Calculated properties

Calculations on nickel tellurite (Pnma) with r²SCAN+U yield a ρ_calc of 6.63 g/cm³ and a decomposition energy (negative if stable) of 44 meV per atom.

Calculations on barium calcium tungstate (C2/m) with DFT-PBE yield a ρ_calc of 6.51 g/cm³, a decomposition energy (negative if stable) of -59 meV per atom and a cohesive energy (E_coh) of 6.09 eV/atom.

With DFT (r2SCAN), we obtain for LiScTl (P6₃/mmc) a ρ_calc of 6.87 g/cm³, a decomposition energy (negative if stable) of 0 meV per atom, a cohesive energy (E_coh) of 2.89 eV/atom and an electronic density of states at the Fermi level N(E_F) of 0.40 per eV per atom.

With r²SCAN+rVV10, we obtain for AuCs₆SbTe (P-6) a ρ_calc of 4.57 g/cm³, a decomposition energy (negative if stable) of 33 meV per atom and a cohesive energy (E_coh) of 2.25 eV/atom.

With DFT (r2SCAN), we obtain for Ag₃NbTe₄ (P-43m) a ρ_calc of 5.80 g/cm³ and a cohesive energy (E_coh) of 3.32 eV/atom.

With DFT (r2SCAN), we obtain for MgSnN2 (Pmc21) a ρ_calc of 5.12 g/cm³, a decomposition energy (negative if stable) of -106 meV per atom and a cohesive energy (E_coh) of 4.13 eV/atom.

With DFT-PBE, we obtain for As₆Li₇Mn₅ (C222) a ρ_calc of 4.05 g/cm³, a decomposition energy (negative if stable) of 43 meV per atom, a cohesive energy (E_coh) of 3.14 eV/atom and an electronic density of states at the Fermi level N(E_F) of 0.35 per eV per atom.

With DFT (r2SCAN), we obtain for CsF₆PdTl (F-43m) a ρ_calc of 5.61 g/cm³, a decomposition energy (negative if stable) of 63 meV per atom and a cohesive energy (E_coh) of 3.38 eV/atom.

Calculations on Mg₃Nd (R-3m) with DFT-PBE yield a ρ_calc of 3.39 g/cm³, a decomposition energy (negative if stable) of 44 meV per atom and an electronic density of states at the Fermi level N(E_F) of 1.07 per eV per atom.

With DFT (r2SCAN), we obtain for ScAg3 (Pm-3m) a ρ_calc of 8.24 g/cm³, a cohesive energy (E_coh) of 3.22 eV/atom and an electronic density of states at the Fermi level N(E_F) of 0.68 per eV per atom.

Measurements on CrO(OH) (Pnma) find a density of 4.286 g/cm³ (bracewellite, X-ray density). With DFT (r2SCAN), we obtain for bracewellite (chromium oxyhydroxide) a ρ_calc of 4.36 g/cm³, a decomposition energy (negative if stable) of -18 meV per atom and a cohesive energy (E_coh) of 4.81 eV/atom.

Experimentally, CaAl2O4 (P21/c) has a density of 2.98 g/cm³ (printed as relative density). Calculations on calcium ferrite-type CaAl₂O₄ with DFT (r2SCAN) yield a ρ_calc of 3.99 g/cm³, a decomposition energy (negative if stable) of 31 meV per atom and a cohesive energy (E_coh) of 6.24 eV/atom.